In4GaAlN6 in No. 146, oxygen substituting for nitrogen (next to 4 In), 1 in 12 / PBEsol / substitution energy: -2.15 eV
Cu2ZnSnS4 (CZTS) in No. 82, gold substituting for tin, 1 in 4 / r2SCAN+D3(BJ)-ATM (remark: doubtful) / substitution energy: 2.13 eV
In2Al3P5 in No. 8, gallium substituting for aluminum (site 2 of 3), 1 in 9 / LDA (remark: doubtful: it includes the strain energy of another functional's geometry) / substitution energy: 0.45 eV
TiMo7 in No. 123, vanadium substituting for molybdenum (site 2 of 4), 1 in 28 / HSE06 / substitution energy: -0.17 eV
CoSn2 (cobalt distannide) in No. 140, lead substituting for tin, 1 in 16 / r2SCAN / substitution energy: 0.54 eV
PbCdSn2Se4 in No. 2, antimony substituting for lead, 1 in 4 / HSE06 / substitution energy: 1.57 eV
ZrNbB2 in No. 5, carbon substituting for boron (9-fold site), 1 in 14 / MS-PBEl / substitution energy: 0.97 eV
MgZn6Te7 in No. 160, gallium substituting for zinc (site 5 of 6), 1 in 18 / vdW-DF-cx (remark: doubtful: it includes the strain energy of another functional's geometry) / substitution energy: 1.03 eV
Fe6GaGe in P4/mmm, Si substituting for Ge, 1 in 4 / PBEsol / substitution energy: -0.60 eV
ZrMoN2 in No. 187, fluorine substituting for nitrogen (next to 3 Mo and 2 Zr), 1 in 16 / HSE06 / substitution energy: -3.07 eV
TaMo3Se8 in No. 6, iron substituting for molybdenum (site 3 of 3), 1 in 6 / r2SCAN (remark: doubtful: it includes the strain energy of another functional's geometry) / substitution energy: 1.93 eV
SrZn2Al6 in No. 123, barium substituting for strontium, 1 in 4 / PBEsol / substitution energy: 0.27 eV